Compound, Space group, System, Functional, Remark, Surface energy [J/m2]
LiMgPdSn, F-43m, "(110) surface, 9.1 Å film", DFT (r2SCAN), -, 0.89
Mo₃Zr₂Si₄(010) surface, P2₁/c, 13.4 Å film, hybrid DFT (HSE06), doubtful: it includes the strain energy of another functional's geometry, 2.41